Relaxed structures from a DFT study of the reaction O-SiMeCl2* + NH3 → O-SiMeCl(NH2)* + HCl (co-reactant's ligand exchange; following O-H* + SiMeCl3 → O-SiMeCl2* + HCl; the grafted Si is bonded to one O of the surface) on α-cristobalite SiO2(101) with 4.9 single silanols per nm²

They can include metastable forms, forms that only their symmetry keeps from distorting, and reference structures, such as a clean host or a free molecule. Many lattices were held, and may come from another functional. Learned potentials proposed many of the starting structures, and made any amorphous part.

A slab (1 C, 2 Cl, 21 H, 1 N, 64 O and 33 Si atoms), relaxed in r2SCAN+rVV10 with the first 40 atoms held:
122
Lattice="12.8567 0 0 -2.0524 12.6918 0 0 0 25" pbc="T T F"
H 7.08 2.814 6
H 3.353 5.987 6
H -0.375 9.16 6
H 8.755 12.333 6
H 1.73 0.184 6.474
H 10.859 3.357 6.474
H 7.132 6.53 6.474
H 3.405 9.703 6.474
O 5.86 1.102 7.332
O 2.133 4.275 7.332
O 11.262 7.448 7.332
O 7.535 10.621 7.332
Si 6.589 2.542 7.355
Si 2.862 5.715 7.355
Si -0.866 8.888 7.355
Si 8.264 12.061 7.355
Si 2.254 0.295 7.843
O 9.267 0.518 7.774
Si 11.383 3.467 7.843
O 5.539 3.691 7.774
Si 7.656 6.64 7.843
O 1.812 6.864 7.774
Si 3.929 9.813 7.843
O 10.941 10.037 7.774
O 0 2.816 7.898
O 9.129 5.989 7.898
O 5.402 9.162 7.898
O 1.675 12.335 7.898
Si 5.232 0.017 8.345
O 2.383 1.84 8.29
Si 1.505 3.19 8.345
O 11.512 5.013 8.29
Si 10.634 6.363 8.345
O 7.785 8.186 8.29
Si 6.907 9.536 8.345
O 4.058 11.358 8.29
O 7.806 2.577 8.414
O 4.078 5.75 8.414
O 0.351 8.923 8.414
O 9.481 12.096 8.414
Si 1.649 8.065 8.847
Si 10.776 11.237 8.85
Si 9.109 1.722 8.85
O 10.41 2.678 8.864
Si 5.379 4.892 8.851
O 6.68 5.85 8.865
O 2.953 9.021 8.87
O -0.771 12.186 8.869
O 5.238 0.633 9.837
O 1.55 3.823 9.827
O 10.69 7.013 9.817
O 6.89 10.174 9.835
O 5.197 4.306 10.344
O 1.443 7.467 10.334
O 10.53 10.656 10.337
O 8.945 1.15 10.351
O 0.199 2.066 11.228
O 9.266 5.29 11.179
Si 4.635 0.385 11.314
Si 0.92 3.516 11.276
Si 10.034 6.713 11.253
O 5.523 8.488 11.296
Si 6.299 9.911 11.316
O 1.811 11.648 11.322
O -0.148 4.678 11.63
O 8.996 7.893 11.609
O 3.612 1.577 11.685
Si 11.086 10.79 11.85
O 5.281 11.081 11.765
Si 9.475 1.352 11.87
Si 5.723 4.495 11.865
Si 1.959 7.617 11.857
O -0.296 10.136 11.933
O 3.438 7.002 12.041
O 10.944 0.72 12.079
O 7.2 3.875 12.057
O 9.602 2.914 12.266
Si 8.736 4.273 12.333
O 5.849 6.059 12.252
O 2.074 9.173 12.292
Si 1.211 10.545 12.335
O -1.614 12.336 12.292
O 5.832 0.417 12.391
Si 12.495 1.048 12.367
O 2.078 3.568 12.401
O 11.199 6.717 12.376
Si 4.966 7.404 12.364
O 7.509 9.915 12.387
Si -0.358 5.83 12.749
O 8.438 0.586 12.831
Si 3.41 2.738 12.805
O 4.692 3.723 12.835
O 0.934 6.809 12.818
Si 8.796 9.015 12.761
O 10.093 9.984 12.842
Si 5.109 12.295 12.831
O -0.155 1.741 13.827
O 8.918 5.014 13.777
O 1.301 11.128 13.842
O 5.039 8.021 13.873
H 0.724 1.652 14.221
H 9.79 4.919 14.187
O -0.705 5.156 14.189
H 8.686 7.351 14.245
H 5.923 8.184 14.229
O 8.462 8.288 14.177
O 3.08 2.123 14.265
H -0.33 4.286 14.37
O 4.948 11.817 14.371
H 4.264 11.142 14.671
H 3.819 1.786 14.796
H 0.516 8.249 14.845
H 3.509 9.181 14.87
H 6.469 0.518 15.219
Si 1.528 10.432 15.302
H -0.699 9.409 15.409
N 3.205 9.999 15.399
C 0.327 9.06 15.556
Cl 6 1.643 15.742
H 3.573 9.918 16.34
H 0.407 8.648 16.565
Cl 1.252 11.878 16.719

A slab (1 C, 2 Cl, 21 H, 1 N, 64 O and 33 Si atoms), relaxed in r2SCAN+rVV10 with the first 40 atoms held:
122
Lattice="12.8567 0 0 -2.0524 12.6918 0 0 0 25" pbc="T T F"
H 7.08 2.814 6
H 3.353 5.987 6
H -0.375 9.16 6
H 8.755 12.333 6
H 1.73 0.184 6.474
H 10.859 3.357 6.474
H 7.132 6.53 6.474
H 3.405 9.703 6.474
O 5.86 1.102 7.332
O 2.133 4.275 7.332
O 11.262 7.448 7.332
O 7.535 10.621 7.332
Si 6.589 2.542 7.355
Si 2.862 5.715 7.355
Si -0.866 8.888 7.355
Si 8.264 12.061 7.355
Si 2.254 0.295 7.843
O 9.267 0.518 7.774
Si 11.383 3.467 7.843
O 5.539 3.691 7.774
Si 7.656 6.64 7.843
O 1.812 6.864 7.774
Si 3.929 9.813 7.843
O 10.941 10.037 7.774
O 0 2.816 7.898
O 9.129 5.989 7.898
O 5.402 9.162 7.898
O 1.675 12.335 7.898
Si 5.232 0.017 8.345
O 2.383 1.84 8.29
Si 1.505 3.19 8.345
O 11.512 5.013 8.29
Si 10.634 6.363 8.345
O 7.785 8.186 8.29
Si 6.907 9.536 8.345
O 4.058 11.358 8.29
O 7.806 2.577 8.414
O 4.078 5.75 8.414
O 0.351 8.923 8.414
O 9.481 12.096 8.414
Si 10.775 11.238 8.846
Si 9.11 1.72 8.854
O 10.409 2.679 8.864
Si 5.379 4.893 8.856
O 6.681 5.849 8.864
Si 1.65 8.065 8.851
O 2.953 9.022 8.868
O -0.771 12.185 8.87
O 5.231 0.617 9.846
O 1.532 3.841 9.816
O 10.679 7.013 9.818
O 6.929 10.179 9.824
O 1.451 7.486 10.348
O 10.513 10.659 10.33
O 8.951 1.152 10.359
O 5.199 4.33 10.36
O 0.153 2.12 11.239
O 9.224 5.327 11.202
O 5.471 8.517 11.231
Si 4.611 0.429 11.326
Si 0.889 3.565 11.265
Si 10.004 6.746 11.251
Si 6.27 9.927 11.271
O 1.754 11.711 11.382
O -0.172 4.744 11.598
O 8.973 7.94 11.586
O 5.262 11.135 11.629
O 3.621 1.658 11.651
Si 11.042 10.826 11.845
Si 9.447 1.37 11.889
Si 5.682 4.545 11.894
Si 1.933 7.673 11.881
O -0.348 10.159 11.964
O 10.921 0.767 12.144
O 7.159 3.932 12.131
O 3.411 7.074 12.106
O 9.548 2.937 12.271
O 5.807 6.114 12.269
O 2.031 9.234 12.294
O -1.644 12.375 12.266
O 5.811 0.44 12.412
Si 12.481 1.094 12.388
O 2.051 3.638 12.377
Si 8.706 4.309 12.359
O 11.159 6.757 12.387
Si 4.949 7.477 12.367
O 7.436 9.922 12.392
Si 1.154 10.589 12.37
Si -0.386 5.875 12.737
Si 8.748 9.048 12.747
O 8.396 0.593 12.837
Si 3.362 2.78 12.808
O 0.892 6.867 12.827
O 10.026 10.043 12.836
Si 5.085 12.273 12.772
O 4.647 3.777 12.863
O -0.11 1.768 13.845
O 8.932 5.029 13.81
O 5.115 8.18 13.829
O 1.196 11.163 13.887
H 0.801 1.712 14.181
O 3.002 2.125 14.225
H 9.837 4.978 14.154
O -0.74 5.173 14.165
H 8.693 7.378 14.233
H 6.011 8.2 14.192
O 8.436 8.307 14.161
O 4.908 11.607 14.241
H -0.337 4.315 14.347
H 4.719 10.663 14.294
H 3.751 1.681 14.763
H -1.248 9.38 14.807
H 0.203 8.354 14.851
H 5.418 0.212 15.267
C -0.318 9.18 15.346
Si 0.744 10.676 15.369
H 5.807 1.778 15.475
N 5.05 1.108 15.581
Cl -0.223 12.235 16.264
H -0.565 8.871 16.364
Cl 2.46 10.318 16.433
H 4.869 1.02 16.576

A slab (1 C, 2 Cl, 21 H, 1 N, 64 O and 33 Si atoms), relaxed in r2SCAN+rVV10 with the first 40 atoms held:
122
Lattice="12.8567 0 0 -2.0524 12.6918 0 0 0 25" pbc="T T F"
H 7.08 2.814 6
H 3.353 5.987 6
H -0.375 9.16 6
H 8.755 12.333 6
H 1.73 0.184 6.474
H 10.859 3.357 6.474
H 7.132 6.53 6.474
H 3.405 9.703 6.474
O 5.86 1.102 7.332
O 2.133 4.275 7.332
O 11.262 7.448 7.332
O 7.535 10.621 7.332
Si 6.589 2.542 7.355
Si 2.862 5.715 7.355
Si -0.866 8.888 7.355
Si 8.264 12.061 7.355
Si 2.254 0.295 7.843
O 9.267 0.518 7.774
Si 11.383 3.467 7.843
O 5.539 3.691 7.774
Si 7.656 6.64 7.843
O 1.812 6.864 7.774
Si 3.929 9.813 7.843
O 10.941 10.037 7.774
O 0 2.816 7.898
O 9.129 5.989 7.898
O 5.402 9.162 7.898
O 1.675 12.335 7.898
Si 5.232 0.017 8.345
O 2.383 1.84 8.29
Si 1.505 3.19 8.345
O 11.512 5.013 8.29
Si 10.634 6.363 8.345
O 7.785 8.186 8.29
Si 6.907 9.536 8.345
O 4.058 11.358 8.29
O 7.806 2.577 8.414
O 4.078 5.75 8.414
O 0.351 8.923 8.414
O 9.481 12.096 8.414
Si 1.646 8.064 8.846
Si 10.777 11.24 8.843
Si 9.11 1.72 8.856
O 10.409 2.679 8.864
Si 5.378 4.893 8.858
O 6.681 5.848 8.865
O 2.953 9.017 8.871
O -0.769 12.186 8.869
O 5.236 0.611 9.848
O 1.549 3.847 9.812
O 10.678 7.015 9.818
O 6.941 10.15 9.839
O 1.403 7.475 10.33
O 10.525 10.664 10.327
O 8.959 1.152 10.362
O 5.192 4.345 10.368
O 0.192 2.097 11.211
O 9.249 5.316 11.203
Si 4.651 0.405 11.34
Si 0.915 3.546 11.258
Si 10.024 6.737 11.26
O 5.497 8.508 11.29
Si 6.322 9.905 11.307
O 1.836 11.665 11.415
O -0.163 4.703 11.602
O 8.997 7.924 11.622
O 3.633 1.607 11.678
O 5.319 11.119 11.661
Si 1.931 7.619 11.847
Si 11.087 10.83 11.83
Si 9.475 1.364 11.888
Si 5.686 4.528 11.903
O -0.304 10.153 11.918
O 3.409 6.987 11.975
O 10.955 0.765 12.122
O 7.17 3.926 12.1
O 9.563 2.93 12.277
O 5.788 6.088 12.339
O 2.054 9.17 12.293
O -1.594 12.376 12.259
O 5.868 0.452 12.404
Si 12.516 1.086 12.37
O 2.078 3.613 12.37
Si 8.714 4.3 12.354
O 11.195 6.735 12.379
Si 4.912 7.444 12.353
O 7.49 9.889 12.423
Si 1.197 10.537 12.369
Si -0.37 5.834 12.74
Si 3.376 2.746 12.818
O 0.924 6.809 12.825
Si 8.822 9.041 12.788
O 10.08 10.062 12.83
Si 5.126 12.27 12.784
O 8.447 0.577 12.85
O 4.667 3.735 12.869
O -0.083 1.778 13.821
O 8.901 5.021 13.808
O 4.994 8.21 13.793
O 1.206 11.077 13.901
H 0.828 1.728 14.159
O 3 2.113 14.241
H 9.805 5.021 14.158
O -0.718 5.134 14.168
O 8.711 8.341 14.241
H -0.375 4.243 14.312
H 8.547 7.391 14.255
H 4.929 10.653 14.32
O 4.883 11.614 14.25
H 4.796 7.711 14.59
H -1.248 9.23 14.702
H 3.719 1.623 14.784
H 0.212 8.221 14.812
H 5.363 0.129 15.229
C -0.338 9.042 15.28
Si 0.712 10.543 15.352
N 4.903 0.928 15.664
H 5.635 1.599 15.873
H -0.629 8.732 16.287
Cl -0.279 12.08 16.263
Cl 2.406 10.16 16.455
H 4.536 0.605 16.553

A slab (1 C, 2 Cl, 21 H, 1 N, 64 O and 33 Si atoms), relaxed in r2SCAN+rVV10 with the first 40 atoms held:
122
Lattice="12.8567 0 0 -2.0524 12.6918 0 0 0 25" pbc="T T F"
H 7.08 2.814 6
H 3.353 5.987 6
H -0.375 9.16 6
H 8.755 12.333 6
H 1.73 0.184 6.474
H 10.859 3.357 6.474
H 7.132 6.53 6.474
H 3.405 9.703 6.474
O 5.86 1.102 7.332
O 2.133 4.275 7.332
O 11.262 7.448 7.332
O 7.535 10.621 7.332
Si 6.589 2.542 7.355
Si 2.862 5.715 7.355
Si -0.866 8.888 7.355
Si 8.264 12.061 7.355
Si 2.254 0.295 7.843
O 9.267 0.518 7.774
Si 11.383 3.467 7.843
O 5.539 3.691 7.774
Si 7.656 6.64 7.843
O 1.812 6.864 7.774
Si 3.929 9.813 7.843
O 10.941 10.037 7.774
O 0 2.816 7.898
O 9.129 5.989 7.898
O 5.402 9.162 7.898
O 1.675 12.335 7.898
Si 5.232 0.017 8.345
O 2.383 1.84 8.29
Si 1.505 3.19 8.345
O 11.512 5.013 8.29
Si 10.634 6.363 8.345
O 7.785 8.186 8.29
Si 6.907 9.536 8.345
O 4.058 11.358 8.29
O 7.806 2.577 8.414
O 4.078 5.75 8.414
O 0.351 8.923 8.414
O 9.481 12.096 8.414
Si 10.776 11.238 8.848
Si 9.109 1.72 8.853
O 10.408 2.679 8.864
Si 5.38 4.894 8.853
O 6.681 5.85 8.863
Si 1.651 8.064 8.851
O 2.952 9.023 8.867
O -0.771 12.187 8.868
O 5.222 0.616 9.847
O 1.532 3.839 9.819
O 10.665 7.013 9.82
O 6.931 10.186 9.82
O 1.465 7.471 10.344
O 10.527 10.662 10.334
O 8.943 1.149 10.356
O 5.207 4.328 10.356
O 0.119 2.148 11.241
O 9.2 5.348 11.218
O 5.43 8.552 11.217
Si 4.596 0.46 11.329
Si 0.873 3.583 11.265
Si 9.987 6.764 11.256
Si 6.248 9.951 11.256
O 1.724 11.754 11.418
O 3.622 1.706 11.635
O -0.17 4.78 11.587
O 8.96 7.963 11.588
O 5.252 11.174 11.594
Si 9.433 1.376 11.886
Si 5.681 4.57 11.888
Si 1.931 7.687 11.878
Si 11.038 10.843 11.858
O -0.354 10.181 11.997
O 10.904 0.77 12.146
O 3.406 7.093 12.147
O 7.146 3.945 12.161
O 5.814 6.145 12.231
O 2.036 9.257 12.246
O 9.536 2.945 12.255
O -1.651 12.399 12.255
O 5.802 0.481 12.411
Si 12.463 1.109 12.384
O 2.023 3.642 12.394
Si 8.699 4.318 12.371
O 11.143 6.773 12.39
Si 4.95 7.502 12.361
O 7.4 9.94 12.391
Si 1.153 10.602 12.389
Si -0.394 5.901 12.735
Si 8.723 9.078 12.741
O 8.379 0.606 12.838
Si 3.357 2.814 12.805
O 0.878 6.902 12.829
O 9.99 10.077 12.824
Si 5.063 12.291 12.753
O 4.625 3.832 12.858
O -0.137 1.782 13.844
O 8.939 5.01 13.83
O 5.177 8.197 13.823
O 1.241 11.114 13.925
H 6.09 8.174 14.149
H 0.766 1.72 14.193
O 3.059 2.145 14.232
H 9.85 4.97 14.159
O -0.739 5.181 14.156
O 8.37 8.348 14.154
H 4.972 10.63 14.246
O 4.831 11.583 14.198
H -0.339 4.319 14.323
H 8.744 7.471 14.305
H 3.893 1.861 14.745
H 6.089 2.101 14.824
H 1.76 8.172 15.08
H 5.669 0.585 15.275
N 5.412 1.565 15.36
Si 1.018 10.472 15.402
H 3.125 9.225 15.49
Cl -0.955 9.963 15.585
C 2.078 9.006 15.713
H 5.53 1.821 16.334
H 2 8.692 16.756
Cl 1.402 11.946 16.762

A slab (1 C, 2 Cl, 21 H, 1 N, 64 O and 33 Si atoms), relaxed in r2SCAN+rVV10 with the first 40 atoms held:
122
Lattice="12.8567 0 0 -2.0524 12.6918 0 0 0 25" pbc="T T F"
H 7.08 2.814 6
H 3.353 5.987 6
H -0.375 9.16 6
H 8.755 12.333 6
H 1.73 0.184 6.474
H 10.859 3.357 6.474
H 7.132 6.53 6.474
H 3.405 9.703 6.474
O 5.86 1.102 7.332
O 2.133 4.275 7.332
O 11.262 7.448 7.332
O 7.535 10.621 7.332
Si 6.589 2.542 7.355
Si 2.862 5.715 7.355
Si -0.866 8.888 7.355
Si 8.264 12.061 7.355
Si 2.254 0.294 7.843
O 9.266 0.518 7.774
Si 11.383 3.467 7.843
O 5.539 3.691 7.774
Si 7.656 6.64 7.843
O 1.812 6.864 7.774
Si 3.929 9.813 7.843
O 10.942 10.037 7.774
O 0 2.816 7.898
O 9.129 5.989 7.898
O 5.402 9.162 7.898
O 1.675 12.335 7.898
Si 5.232 0.017 8.345
O 2.383 1.84 8.29
Si 1.505 3.19 8.345
O 11.512 5.013 8.29
Si 10.634 6.363 8.345
O 7.785 8.186 8.29
Si 6.907 9.536 8.345
O 4.058 11.358 8.29
O 7.806 2.577 8.414
O 4.078 5.75 8.414
O 0.351 8.923 8.414
O 9.48 12.096 8.414
Si 1.647 8.065 8.849
Si 10.777 11.239 8.844
Si 9.108 1.719 8.855
O 10.409 2.676 8.865
Si 5.378 4.895 8.858
O 6.683 5.847 8.866
O 2.954 9.016 8.87
O -0.773 12.19 8.868
O 5.264 0.63 9.846
O 1.535 3.831 9.823
O 10.647 7.01 9.825
O 6.972 10.156 9.826
O 1.404 7.49 10.339
O 10.54 10.655 10.328
O 8.939 1.139 10.353
O 5.184 4.357 10.371
O 0.103 2.137 11.232
O 9.252 5.311 11.25
O 5.486 8.507 11.245
O 1.767 11.648 11.242
Si 4.636 0.361 11.31
Si 0.882 3.557 11.267
Si 10.009 6.741 11.278
Si 6.293 9.913 11.263
O 5.286 11.138 11.545
O -0.143 4.753 11.62
O 3.633 1.572 11.686
O 8.972 7.923 11.654
Si 11.072 10.845 11.84
Si 9.421 1.336 11.888
Si 5.674 4.55 11.907
Si 1.934 7.654 11.858
O 3.409 7.025 11.992
O -0.326 10.164 11.981
O 10.898 0.724 12.14
O 7.149 3.932 12.11
O -1.616 12.403 12.228
O 9.522 2.899 12.28
O 5.774 6.105 12.349
O 2.058 9.214 12.284
Si 1.196 10.578 12.306
Si 12.454 1.087 12.366
O 2.05 3.569 12.38
Si 8.696 4.283 12.383
O 11.191 6.771 12.382
Si 4.918 7.476 12.366
O 7.443 9.911 12.403
O 5.776 0.305 12.456
O 8.384 0.539 12.836
Si 3.377 2.736 12.786
Si -0.368 5.887 12.756
O 0.918 6.868 12.845
Si 8.785 9.078 12.775
O 10.032 10.104 12.826
Si 5.089 12.18 12.782
O 4.644 3.736 12.854
O -0.172 1.743 13.84
O 5.045 8.148 13.838
O 1.322 11.267 13.767
O 8.867 4.962 13.851
H 4.932 9.107 13.927
H 0.733 1.695 14.185
O 2.982 2.116 14.235
H 9.771 5.051 14.183
O -0.726 5.189 14.183
O 4.974 11.354 14.16
O 8.655 8.466 14.274
H -0.348 4.32 14.36
H 8.184 7.63 14.367
H 3.582 1.518 14.699
H 5.841 11.289 14.702
H 7.932 11.79 14.883
H 1.316 8.563 15.344
H 7.71 10.224 15.294
Si 1.175 10.99 15.351
N 7.321 11.16 15.398
H 2.909 9.305 15.587
Cl -0.811 11.152 15.823
C 1.852 9.366 15.859
Cl 2.155 12.529 16.296
H 7.394 11.414 16.378
H 1.755 9.212 16.936

A slab (1 C, 1 Cl, 20 H, 1 N, 64 O and 33 Si atoms), relaxed in r2SCAN+rVV10 with the first 40 atoms held:
120
Lattice="12.8567 0 0 -2.0524 12.6918 0 0 0 25" pbc="T T F"
H 7.08 2.814 6
H 3.353 5.987 6
H -0.375 9.16 6
H 8.755 12.333 6
H 1.73 0.184 6.474
H 10.859 3.357 6.474
H 7.132 6.53 6.474
H 3.405 9.703 6.474
O 5.86 1.102 7.332
O 2.133 4.275 7.332
O 11.262 7.448 7.332
O 7.535 10.621 7.332
Si 6.589 2.542 7.355
Si 2.862 5.715 7.355
Si -0.866 8.888 7.355
Si 8.264 12.061 7.355
Si 2.254 0.295 7.843
O 9.267 0.518 7.774
Si 11.383 3.467 7.843
O 5.539 3.691 7.774
Si 7.656 6.64 7.843
O 1.812 6.864 7.774
Si 3.929 9.813 7.843
O 10.941 10.037 7.774
O 0 2.816 7.898
O 9.129 5.989 7.898
O 5.402 9.162 7.898
O 1.675 12.335 7.898
Si 5.232 0.017 8.345
O 2.383 1.84 8.29
Si 1.505 3.19 8.345
O 11.512 5.013 8.29
Si 10.634 6.363 8.345
O 7.785 8.186 8.29
Si 6.907 9.536 8.345
O 4.058 11.358 8.29
O 7.806 2.577 8.414
O 4.078 5.75 8.414
O 0.351 8.923 8.414
O 9.481 12.096 8.414
Si 10.774 11.238 8.849
Si 9.108 1.72 8.852
O 10.409 2.677 8.865
Si 5.379 4.893 8.855
O 6.682 5.848 8.865
Si 1.651 8.065 8.854
O 2.954 9.021 8.867
O -0.772 12.185 8.869
O 5.245 0.642 9.837
O 1.534 3.826 9.824
O 10.673 7.007 9.821
O 6.935 10.174 9.825
O 10.508 10.663 10.335
O 8.935 1.149 10.354
O 5.189 4.328 10.358
O 1.461 7.494 10.355
O 0.131 2.113 11.239
O 9.226 5.309 11.203
O 5.482 8.491 11.223
O 1.758 11.663 11.248
Si 4.597 0.392 11.295
Si 0.884 3.549 11.27
Si 10 6.732 11.255
Si 6.271 9.907 11.264
O -0.161 4.738 11.604
O 8.965 7.922 11.595
O 5.252 11.107 11.616
O 3.59 1.595 11.665
Si 9.423 1.354 11.887
Si 5.671 4.525 11.893
Si 1.926 7.683 11.896
Si 11.035 10.822 11.855
O -0.351 10.166 11.957
O 10.895 0.745 12.133
O 7.151 3.923 12.122
O 3.407 7.093 12.138
O 9.529 2.916 12.284
O 5.783 6.091 12.291
O 2.022 9.245 12.31
Si 1.157 10.607 12.317
O -1.663 12.373 12.276
O 5.772 0.389 12.412
Si 12.452 1.085 12.383
O 2.045 3.597 12.388
Si 8.697 4.296 12.361
O 11.155 6.742 12.388
Si 4.953 7.471 12.375
O 7.431 9.916 12.392
Si -0.385 5.868 12.744
Si 8.742 9.038 12.749
O 8.366 0.566 12.822
Si 3.357 2.737 12.804
O 4.639 3.732 12.846
O 0.885 6.869 12.832
O 10.02 10.026 12.834
Si 5.059 12.242 12.755
O -0.167 1.775 13.84
O 8.919 5.021 13.809
O 5.171 8.194 13.826
O 1.236 11.317 13.757
H 0.729 1.696 14.204
O 2.993 2.104 14.239
H 9.821 4.965 14.159
O -0.735 5.153 14.166
H 6.078 8.156 14.166
O 8.389 8.3 14.159
O 4.839 11.546 14.212
H -0.369 4.272 14.315
H 8.695 7.389 14.261
H 4.988 10.593 14.259
H 3.574 1.438 14.693
H 5.359 0.026 15.336
Si 1.389 11.414 15.363
N 4.395 0.135 15.646
H 2.978 9.568 15.584
H 1.316 9.004 15.793
C 2.011 9.815 16.033
Cl -0.449 11.841 16.173
H 4.39 0.497 16.592
H 2.132 9.847 17.118

A slab (1 C, 1 Cl, 20 H, 1 N, 64 O and 33 Si atoms), relaxed in r2SCAN+rVV10 with the first 40 atoms held:
120
Lattice="12.8567 0 0 -2.0524 12.6918 0 0 0 25" pbc="T T F"
H 7.08 2.814 6
H 3.353 5.987 6
H -0.375 9.16 6
H 8.755 12.333 6
H 1.73 0.184 6.474
H 10.859 3.357 6.474
H 7.132 6.53 6.474
H 3.405 9.703 6.474
O 5.86 1.102 7.332
O 2.133 4.275 7.332
O 11.262 7.448 7.332
O 7.535 10.621 7.332
Si 6.589 2.542 7.355
Si 2.862 5.715 7.355
Si -0.866 8.888 7.355
Si 8.264 12.061 7.355
Si 2.254 0.295 7.843
O 9.267 0.518 7.774
Si 11.383 3.467 7.843
O 5.539 3.691 7.774
Si 7.656 6.64 7.843
O 1.812 6.864 7.774
Si 3.929 9.813 7.843
O 10.941 10.037 7.774
O 0 2.816 7.898
O 9.129 5.989 7.898
O 5.402 9.162 7.898
O 1.675 12.335 7.898
Si 5.232 0.017 8.345
O 2.383 1.84 8.29
Si 1.505 3.19 8.345
O 11.512 5.013 8.29
Si 10.634 6.363 8.345
O 7.785 8.186 8.29
Si 6.907 9.536 8.345
O 4.058 11.358 8.29
O 7.806 2.577 8.414
O 4.078 5.75 8.414
O 0.351 8.923 8.414
O 9.481 12.096 8.414
Si 1.648 8.065 8.848
Si 10.775 11.238 8.848
Si 9.109 1.721 8.851
O 10.409 2.679 8.863
Si 5.379 4.892 8.853
O 6.68 5.849 8.865
O 2.954 9.018 8.87
O -0.771 12.186 8.869
O 5.26 0.633 9.841
O 1.543 3.836 9.82
O 10.684 7.015 9.817
O 6.904 10.158 9.837
O 8.948 1.15 10.349
O 1.428 7.478 10.339
O 10.524 10.664 10.337
O 5.192 4.313 10.351
O 0.169 2.096 11.221
O 9.222 5.327 11.184
Si 10.009 6.74 11.249
Si 4.637 0.372 11.307
Si 0.899 3.541 11.264
O 5.487 8.517 11.318
Si 6.281 9.934 11.31
O 1.791 11.645 11.261
O -0.156 4.713 11.616
O 8.988 7.936 11.595
O 3.606 1.567 11.665
O 5.289 11.147 11.683
Si 9.45 1.373 11.875
Si 5.693 4.511 11.881
Si 1.927 7.637 11.867
Si 11.064 10.819 11.852
O -0.32 10.161 11.951
O 10.921 0.749 12.112
O 7.173 3.907 12.098
O 3.401 7.017 12.056
O 9.581 2.943 12.244
Si 8.716 4.3 12.339
O 5.797 6.076 12.27
O 2.045 9.195 12.298
Si 1.195 10.573 12.308
O -1.634 12.37 12.28
O 5.784 0.378 12.44
Si 12.474 1.08 12.369
O 2.069 3.59 12.378
O 11.168 6.731 12.38
Si 4.926 7.431 12.383
O 7.475 9.927 12.401
Si -0.384 5.85 12.746
O 8.394 0.63 12.826
Si 3.381 2.729 12.774
O 4.665 3.71 12.84
O 0.894 6.844 12.831
Si 8.776 9.042 12.762
O 10.062 10.027 12.844
Si 5.103 12.283 12.841
O -0.146 1.781 13.823
O 8.922 5.024 13.789
O 1.313 11.219 13.789
O 4.977 8.042 13.893
H 0.761 1.742 14.165
O 2.984 2.102 14.221
H 9.816 4.961 14.158
O -0.732 5.15 14.175
H 8.676 7.36 14.228
H 5.842 8.317 14.225
O 8.475 8.304 14.177
H -0.39 4.259 14.322
O 5.046 11.689 14.324
H 3.536 1.432 14.639
H 4.295 11.144 14.66
H 3.379 9.207 14.911
H 0.235 8.554 14.976
Si 1.49 10.614 15.293
N 3.101 10.031 15.442
H -0.845 9.867 15.472
C 0.137 9.417 15.645
H 3.48 9.962 16.379
Cl 1.387 12.23 16.564
H 0.174 9.051 16.674

A slab (1 C, 1 Cl, 20 H, 1 N, 64 O and 33 Si atoms), relaxed in r2SCAN+rVV10 with the first 40 atoms held:
120
Lattice="12.8567 0 0 -2.0524 12.6918 0 0 0 25" pbc="T T F"
H 7.08 2.814 6
H 3.353 5.987 6
H -0.375 9.16 6
H 8.755 12.333 6
H 1.73 0.184 6.474
H 10.859 3.357 6.474
H 7.132 6.53 6.474
H 3.405 9.703 6.474
O 5.86 1.102 7.332
O 2.133 4.275 7.332
O 11.262 7.448 7.332
O 7.535 10.621 7.332
Si 6.589 2.542 7.355
Si 2.862 5.715 7.355
Si -0.866 8.888 7.355
Si 8.264 12.061 7.355
Si 2.254 0.295 7.843
O 9.267 0.518 7.774
Si 11.383 3.467 7.843
O 5.539 3.691 7.774
Si 7.656 6.64 7.843
O 1.812 6.864 7.774
Si 3.929 9.813 7.843
O 10.941 10.037 7.774
O 0 2.816 7.898
O 9.129 5.989 7.898
O 5.402 9.162 7.898
O 1.675 12.335 7.898
Si 5.232 0.017 8.345
O 2.383 1.84 8.29
Si 1.505 3.19 8.345
O 11.512 5.013 8.29
Si 10.634 6.363 8.345
O 7.785 8.186 8.29
Si 6.907 9.536 8.345
O 4.058 11.358 8.29
O 7.806 2.577 8.414
O 4.078 5.75 8.414
O 0.351 8.923 8.414
O 9.481 12.096 8.414
Si 10.776 11.238 8.849
Si 9.109 1.721 8.852
O 10.41 2.678 8.864
Si 5.379 4.892 8.853
O 6.68 5.849 8.865
Si 1.649 8.063 8.851
O 2.953 9.02 8.868
O -0.772 12.188 8.868
O 5.242 0.639 9.838
O 1.535 3.84 9.818
O 10.677 7.018 9.816
O 6.916 10.162 9.833
O 1.445 7.467 10.339
O 10.533 10.666 10.339
O 8.945 1.158 10.356
O 5.193 4.315 10.352
O 0.137 2.131 11.231
O 9.2 5.35 11.194
Si 9.993 6.761 11.248
Si 4.607 0.416 11.305
Si 0.877 3.573 11.26
O 5.46 8.543 11.307
Si 6.272 9.946 11.296
O 1.754 11.698 11.305
O -0.17 4.756 11.598
O 8.975 7.964 11.582
O 5.292 11.18 11.635
O 3.596 1.629 11.65
Si 9.434 1.393 11.884
Si 5.683 4.539 11.882
Si 1.927 7.665 11.872
Si 11.055 10.839 11.86
O -0.332 10.187 11.995
O 10.902 0.772 12.142
O 7.156 3.926 12.123
O 3.397 7.043 12.097
O 5.798 6.107 12.246
O 2.051 9.235 12.235
O 9.559 2.962 12.251
Si 1.19 10.592 12.34
O -1.651 12.396 12.269
O 5.778 0.439 12.42
Si 12.459 1.105 12.377
O 2.04 3.626 12.382
Si 8.699 4.323 12.35
O 11.145 6.758 12.384
Si 4.926 7.46 12.392
O 7.45 9.945 12.404
Si -0.395 5.887 12.738
O 8.371 0.645 12.837
Si 3.361 2.777 12.772
O 4.642 3.761 12.847
O 0.876 6.884 12.826
Si 8.759 9.064 12.755
O 10.036 10.057 12.844
Si 5.075 12.302 12.782
O -0.144 1.794 13.834
O 8.919 5.042 13.801
O 1.31 11.213 13.829
O 5.035 8.07 13.896
H 0.776 1.788 14.142
H 9.823 4.997 14.148
O 2.967 2.134 14.213
O -0.745 5.169 14.16
H 8.663 7.375 14.217
H 5.912 8.333 14.202
O 8.454 8.317 14.166
O 4.91 11.527 14.191
H -0.388 4.284 14.304
H 3.562 1.514 14.658
H 3.468 9.374 14.871
H 4.477 11.984 14.922
Si 1.616 10.812 15.375
N 2.653 9.498 15.461
H -0.474 9.713 15.982
Cl 2.502 12.602 16.1
H 2.682 8.895 16.268
H -0.558 11.455 16.289
C 0.084 10.574 16.361
H 0.305 10.405 17.418
